Computed values

(012) Hf4N2Ni surface in Cmcm, no spin; r2SCAN meta-GGA; surface energy per unit area 2.25 J/m²
(111) NNi2Zr4 surface in Fd-3m, no spin; GGA-PBEsol; surface energy per unit area 2.10 J/m²